First-principles data

- wurtzite ZnO, V_Zn-mediated Li_Zn diffusion, path: the lowest for long-range travel within one plane, charge -3: DFT-HSE06 (remark: the pair may not be bound; a rival form or path lies close; not checked against measurements) lowest eigenvalue of the saddle-point elastic dipole tensor relative to the orientation-averaged ground state (positive for lattice expansion) -8.2 eV, ΔP_2 (ΔP_1 ≤ ΔP_2 ≤ ΔP_3), principal values of the saddle-point elastic dipole minus the orientation-averaged ground-state dipole, positive = expansive -2.2 eV, highest principal value of the activation elastic dipole tensor (saddle point minus orientation-averaged ground state, positive for expansion) 0.6 eV
- rutile GeO2 (P42/mnm), Ti migration by the vacancy mechanism, path: the lowest for long-range travel along one line, on Ge's site, paired with a vacancy of Ge, charge -4: DFT-HSE06 (remark: a rival form or path lies close; not checked against measurements) lowest eigenvalue of the saddle-point elastic dipole tensor relative to the orientation-averaged ground state (positive for lattice expansion) -4.1 eV, ΔP_2 (ΔP_1 ≤ ΔP_2 ≤ ΔP_3), principal values of the saddle-point elastic dipole minus the orientation-averaged ground-state dipole, positive = expansive 1.9 eV, highest principal value of the activation elastic dipole tensor (saddle point minus orientation-averaged ground state, positive for expansion) 18.3 eV
- 4H-SiC (P6₃mc), V_Si-mediated B_Si diffusion, path: the lowest for long-range travel within one plane, charge -2: DFT-HSE06 (remark: a rival form or path lies close; the pair may not be bound; the supercell may bias an open shell's anisotropy; not checked against measurements) lowest eigenvalue of the saddle-point elastic dipole tensor relative to the orientation-averaged ground state (positive for lattice expansion) -11.9 eV, ΔP_2 (ΔP_1 ≤ ΔP_2 ≤ ΔP_3), principal values of the saddle-point elastic dipole minus the orientation-averaged ground-state dipole, positive = expansive -0.6 eV, highest principal value of the activation elastic dipole tensor (saddle point minus orientation-averaged ground state, positive for expansion) 10.7 eV
- wurtzite AlN (P6₃mc), V_N-mediated C_N diffusion, path: the lowest for long-range travel within one plane, charge +2: DFT-PBEsol (remark: a rival form or path lies close; not checked against measurements) lowest eigenvalue of the saddle-point elastic dipole tensor relative to the orientation-averaged ground state (positive for lattice expansion) -7.8 eV, ΔP_2 (ΔP_1 ≤ ΔP_2 ≤ ΔP_3), principal values of the saddle-point elastic dipole minus the orientation-averaged ground-state dipole, positive = expansive 0.1 eV, highest principal value of the activation elastic dipole tensor (saddle point minus orientation-averaged ground state, positive for expansion) 13.3 eV
- β-Ga₂O₃ (C2/m), migration of the He interstitial, path: the lowest for long-range travel along one line, charge 0: DFT-HSE06 (remark: not checked against measurements) lowest eigenvalue of the saddle-point elastic dipole tensor relative to the orientation-averaged ground state (positive for lattice expansion) -1.7 eV, ΔP_2 (ΔP_1 ≤ ΔP_2 ≤ ΔP_3), principal values of the saddle-point elastic dipole minus the orientation-averaged ground-state dipole, positive = expansive 0.8 eV, highest principal value of the activation elastic dipole tensor (saddle point minus orientation-averaged ground state, positive for expansion) 7.5 eV
- rock salt MgO, migration of the Ga interstitial, path: the lowest for long-range travel, charge +1: DFT-PBEsol (remark: a rival form or path lies close; not checked against measurements) lowest eigenvalue of the saddle-point elastic dipole tensor relative to the orientation-averaged ground state (positive for lattice expansion) -7.9 eV, ΔP_2 (ΔP_1 ≤ ΔP_2 ≤ ΔP_3), principal values of the saddle-point elastic dipole minus the orientation-averaged ground-state dipole, positive = expansive 3.1 eV, highest principal value of the activation elastic dipole tensor (saddle point minus orientation-averaged ground state, positive for expansion) 13.1 eV
- cubic Y₂O₃ (Ia3̄), V_Y-mediated Al_Y diffusion, path: the lowest for long-range travel, charge -3: DFT-r2SCAN (remark: a rival form or path lies close; not checked against measurements) lowest eigenvalue of the saddle-point elastic dipole tensor relative to the orientation-averaged ground state (positive for lattice expansion) -6.5 eV, ΔP_2 (ΔP_1 ≤ ΔP_2 ≤ ΔP_3), principal values of the saddle-point elastic dipole minus the orientation-averaged ground-state dipole, positive = expansive 10.2 eV, highest principal value of the activation elastic dipole tensor (saddle point minus orientation-averaged ground state, positive for expansion) 14.6 eV
- θ-Al₂O₃ (C2/m), V_O-mediated F_O diffusion, path: the lowest for long-range travel along one line, charge +1: DFT-PBEsol (remark: not checked against measurements) lowest eigenvalue of the saddle-point elastic dipole tensor relative to the orientation-averaged ground state (positive for lattice expansion) -1.3 eV, ΔP_2 (ΔP_1 ≤ ΔP_2 ≤ ΔP_3), principal values of the saddle-point elastic dipole minus the orientation-averaged ground-state dipole, positive = expansive 6.7 eV, highest principal value of the activation elastic dipole tensor (saddle point minus orientation-averaged ground state, positive for expansion) 8.9 eV
- hcp Ru (P6₃/mmc), V_Ru-mediated Ag_Ru diffusion, path: the lowest for long-range travel: DFT-PBEsol (remark: a rival form or path lies close; this method missed its lab check) lowest eigenvalue of the saddle-point elastic dipole tensor relative to the orientation-averaged ground state (positive for lattice expansion) -0.8 eV, ΔP_2 (ΔP_1 ≤ ΔP_2 ≤ ΔP_3), principal values of the saddle-point elastic dipole minus the orientation-averaged ground-state dipole, positive = expansive 2.0 eV, highest principal value of the activation elastic dipole tensor (saddle point minus orientation-averaged ground state, positive for expansion) 14.7 eV
- baddeleyite (ZrO₂), V_Zr-mediated Ge_Zr diffusion, path: the lowest for long-range travel along one line, charge -4: DFT-r2SCAN (remark: a rival form or path lies close; not checked against measurements) lowest eigenvalue of the saddle-point elastic dipole tensor relative to the orientation-averaged ground state (positive for lattice expansion) -14.3 eV, ΔP_2 (ΔP_1 ≤ ΔP_2 ≤ ΔP_3), principal values of the saddle-point elastic dipole minus the orientation-averaged ground-state dipole, positive = expansive -10.0 eV, highest principal value of the activation elastic dipole tensor (saddle point minus orientation-averaged ground state, positive for expansion) 8.9 eV
- BN (F-43m), F migration by the interstitial mechanism, path: the lowest for long-range travel, charge +1: DFT-r2SCAN (remark: depends on the cell's size; not checked against measurements) lowest eigenvalue of the saddle-point elastic dipole tensor relative to the orientation-averaged ground state (positive for lattice expansion) -15.6 eV, ΔP_2 (ΔP_1 ≤ ΔP_2 ≤ ΔP_3), principal values of the saddle-point elastic dipole minus the orientation-averaged ground-state dipole, positive = expansive 12.1 eV, highest principal value of the activation elastic dipole tensor (saddle point minus orientation-averaged ground state, positive for expansion) 21.0 eV
- monoclinic HfO₂ (P2₁/c), V_O-mediated N_O diffusion, path: the lowest for long-range travel along one line, charge -1: DFT-r2SCAN (remark: a rival form or path lies close; not checked against measurements) lowest eigenvalue of the saddle-point elastic dipole tensor relative to the orientation-averaged ground state (positive for lattice expansion) -5.0 eV, ΔP_2 (ΔP_1 ≤ ΔP_2 ≤ ΔP_3), principal values of the saddle-point elastic dipole minus the orientation-averaged ground-state dipole, positive = expansive -1.9 eV, highest principal value of the activation elastic dipole tensor (saddle point minus orientation-averaged ground state, positive for expansion) 3.2 eV
- diamond cubic Si (Fd-3m), Mn migration by the interstitial mechanism, path: the lowest for long-range travel, charge +1: DFT-r2SCAN (remark: this method missed its lab check) lowest eigenvalue of the saddle-point elastic dipole tensor relative to the orientation-averaged ground state (positive for lattice expansion) 2.1 eV, ΔP_2 (ΔP_1 ≤ ΔP_2 ≤ ΔP_3), principal values of the saddle-point elastic dipole minus the orientation-averaged ground-state dipole, positive = expansive 3.5 eV, highest principal value of the activation elastic dipole tensor (saddle point minus orientation-averaged ground state, positive for expansion) 6.5 eV
- hcp Co (P63/mmc), Mg migration by the vacancy mechanism, path: the lowest for long-range travel, on Co's site, paired with a vacancy of Co: RPBE (remark: a rival form or path lies close; this method missed its lab check) lowest eigenvalue of the saddle-point elastic dipole tensor relative to the orientation-averaged ground state (positive for lattice expansion) -2.6 eV, ΔP_2 (ΔP_1 ≤ ΔP_2 ≤ ΔP_3), principal values of the saddle-point elastic dipole minus the orientation-averaged ground-state dipole, positive = expansive 3.2 eV, highest principal value of the activation elastic dipole tensor (saddle point minus orientation-averaged ground state, positive for expansion) 5.4 eV
- hexagonal La₂O₃, migration of the N interstitial, path: the lowest for long-range travel within one plane, charge -3: DFT-r2SCAN (remark: not checked against measurements) lowest eigenvalue of the saddle-point elastic dipole tensor relative to the orientation-averaged ground state (positive for lattice expansion) 3.8 eV, ΔP_2 (ΔP_1 ≤ ΔP_2 ≤ ΔP_3), principal values of the saddle-point elastic dipole minus the orientation-averaged ground-state dipole, positive = expansive 11.4 eV, highest principal value of the activation elastic dipole tensor (saddle point minus orientation-averaged ground state, positive for expansion) 18.9 eV
- zinc blende Si₀.₅Ge₀.₅, migration of the Pd interstitial, an ordered alloy, path: the lowest for long-range travel, charge 0: DFT-r2SCAN (remark: not checked against measurements) lowest eigenvalue of the saddle-point elastic dipole tensor relative to the orientation-averaged ground state (positive for lattice expansion) -1.9 eV, ΔP_2 (ΔP_1 ≤ ΔP_2 ≤ ΔP_3), principal values of the saddle-point elastic dipole minus the orientation-averaged ground-state dipole, positive = expansive -0.1 eV, highest principal value of the activation elastic dipole tensor (saddle point minus orientation-averaged ground state, positive for expansion) 1.1 eV
- fcc Ir (Fm3̄m), V_Ir-mediated Ti_Ir diffusion, path: the lowest for long-range travel: DFT-r2SCAN (remark: a rival form or path lies close; the same calculation in PBEsol missed its lab check) lowest eigenvalue of the saddle-point elastic dipole tensor relative to the orientation-averaged ground state (positive for lattice expansion) -1.8 eV, ΔP_2 (ΔP_1 ≤ ΔP_2 ≤ ΔP_3), principal values of the saddle-point elastic dipole minus the orientation-averaged ground-state dipole, positive = expansive 6.5 eV, highest principal value of the activation elastic dipole tensor (saddle point minus orientation-averaged ground state, positive for expansion) 20.2 eV
- β-Si₃N₄ (P6₃/m), migration of the Sb interstitial, path: the lowest for long-range travel along one line, charge +1: DFT-PBEsol (remark: not checked against measurements) lowest eigenvalue of the saddle-point elastic dipole tensor relative to the orientation-averaged ground state (positive for lattice expansion) -1.4 eV, ΔP_2 (ΔP_1 ≤ ΔP_2 ≤ ΔP_3), principal values of the saddle-point elastic dipole minus the orientation-averaged ground-state dipole, positive = expansive 0.3 eV, highest principal value of the activation elastic dipole tensor (saddle point minus orientation-averaged ground state, positive for expansion) 0.3 eV
- alpha-GaN, migration of the S interstitial, path: the lowest for long-range travel within one plane, charge 0: DFT-PBEsol (remark: a rival form or path lies close; not checked against measurements) lowest eigenvalue of the saddle-point elastic dipole tensor relative to the orientation-averaged ground state (positive for lattice expansion) -4.6 eV, ΔP_2 (ΔP_1 ≤ ΔP_2 ≤ ΔP_3), principal values of the saddle-point elastic dipole minus the orientation-averaged ground-state dipole, positive = expansive -3.1 eV, highest principal value of the activation elastic dipole tensor (saddle point minus orientation-averaged ground state, positive for expansion) 5.8 eV
- zinc blende GaAs (F4̄3m), migration of the P interstitial, path: the lowest for long-range travel, charge +1: DFT-HSE06 (remark: a rival form or path lies close; the same calculation in r2SCAN missed its lab check) lowest eigenvalue of the saddle-point elastic dipole tensor relative to the orientation-averaged ground state (positive for lattice expansion) -6.2 eV, ΔP_2 (ΔP_1 ≤ ΔP_2 ≤ ΔP_3), principal values of the saddle-point elastic dipole minus the orientation-averaged ground-state dipole, positive = expansive 0.4 eV, highest principal value of the activation elastic dipole tensor (saddle point minus orientation-averaged ground state, positive for expansion) 5.4 eV
- α-Ta, migration of the H interstitial, path: the lowest for long-range travel: DFT-r2SCAN (remark: the same calculation in PBEsol missed its lab check) lowest eigenvalue of the saddle-point elastic dipole tensor relative to the orientation-averaged ground state (positive for lattice expansion) -1.5 eV, ΔP_2 (ΔP_1 ≤ ΔP_2 ≤ ΔP_3), principal values of the saddle-point elastic dipole minus the orientation-averaged ground-state dipole, positive = expansive 0.5 eV, highest principal value of the activation elastic dipole tensor (saddle point minus orientation-averaged ground state, positive for expansion) 1.5 eV
- bixbyite In₂O₃, migration of the Zn interstitial, path: the lowest for long-range travel, charge +2: DFT-HSE06 (remark: not checked against measurements) lowest eigenvalue of the saddle-point elastic dipole tensor relative to the orientation-averaged ground state (positive for lattice expansion) -1.5 eV, ΔP_2 (ΔP_1 ≤ ΔP_2 ≤ ΔP_3), principal values of the saddle-point elastic dipole minus the orientation-averaged ground-state dipole, positive = expansive 8.7 eV, highest principal value of the activation elastic dipole tensor (saddle point minus orientation-averaged ground state, positive for expansion) 10.9 eV
- bcc Mo, V_Mo-mediated Al_Mo diffusion, path: the lowest for long-range travel: DFT-r2SCAN (remark: a rival form or path lies close; the same calculation in PBEsol missed its lab check) lowest eigenvalue of the saddle-point elastic dipole tensor relative to the orientation-averaged ground state (positive for lattice expansion) -4.6 eV, ΔP_2 (ΔP_1 ≤ ΔP_2 ≤ ΔP_3), principal values of the saddle-point elastic dipole minus the orientation-averaged ground-state dipole, positive = expansive 0.8 eV, highest principal value of the activation elastic dipole tensor (saddle point minus orientation-averaged ground state, positive for expansion) 2.9 eV
- Rh (Fm3̄m), V_Rh-mediated Zn_Rh diffusion, path: the lowest for long-range travel: RPBE (remark: a rival form or path lies close; the same calculation in PBEsol missed its lab check) lowest eigenvalue of the saddle-point elastic dipole tensor relative to the orientation-averaged ground state (positive for lattice expansion) -0.4 eV, ΔP_2 (ΔP_1 ≤ ΔP_2 ≤ ΔP_3), principal values of the saddle-point elastic dipole minus the orientation-averaged ground-state dipole, positive = expansive 0.4 eV, highest principal value of the activation elastic dipole tensor (saddle point minus orientation-averaged ground state, positive for expansion) 10.0 eV